First-principles data

| compound | space group | system | theory | remark | result |
|---|---|---|---|---|---|
| CuAl7 | P1 | neutral vacant aluminum site (next to 8 Al and 4 Cu), 32-site supercell, μ_Al at the Al-rich limit | DFT (LDA) | doubtful: it includes the strain energy of another functional's geometry | E_f 0.65 eV |
| CdZnHg2STe3 | Amm2 | - | DFT-r2SCAN | - | cell volume per atom 31.1 Å³ per atom |